DFT results

Mg<sub>2</sub>ZnO<sub>3</sub> [P-3m1, trigonal], +1% biaxial strain in the (0001) plane
functional: PBEsol
electron effective mass: 0.32 m_e

ScNbO<sub>4</sub> [Cmmm, orthorhombic]
functional: PBE
electron effective mass: 0.87 m_e

InGaAlSb<sub>3</sub> [Cm, monoclinic]
functional: PBEsol
remark: doubtful: the gap is so narrow that the bands may be inverted
electron effective mass: 0.02 m_e

SnGe2Si2 [Cm]
functional: r2SCAN
remark: doubtful
electron effective mass: 0.16 m_e

Li<sub>8</sub>HfO<sub>6</sub> [R-3, rhombohedral], +3% uniaxial strain along [0001]
functional: PBE
remark: doubtful
electron effective mass: 0.67 m_e

La<sub>3</sub>Si<sub>2</sub>N<sub>3</sub>O<sub>4</sub> [Immm, orthorhombic], +1.5% biaxial strain in the (001) plane
functional: PBE
electron effective mass: 0.50 m_e

MgZrO<sub>3</sub> [Cm, monoclinic], -2.4% biaxial strain in the (001) plane
functional: PBE
remark: doubtful
electron effective mass: 1.55 m_e

CdZnSSe [P3m1, trigonal]
functional: PBEsol
electron effective mass: 0.10 m_e

In<sub>4</sub>Te<sub>2</sub>SeS [Cm, monoclinic]
functional: r2SCAN
electron effective mass: 0.21 m_e

InGaAl₂O₆ [R3], biaxially strained by -1.2% in the (0001) plane
functional: PBEsol
electron effective mass: 0.32 m_e

La<sub>4</sub>YLuO<sub>9</sub> [Cm, monoclinic], +1% biaxial strain in the (100) plane
functional: PBEsol
electron effective mass: 1.42 m_e

HfSn2O6 [P-3m1]
functional: LDA
electron effective mass: 0.26 m_e